Calculated properties

MgZr2O5 [Cmcm] by PBEsol -> lattice constant a 3.965 Å, unit-cell edge length b 10.36 Å, c 10.43 Å, crystal density 4.450 g/cm^3, nearest-neighbor distance averaged over all atoms 2.024 Å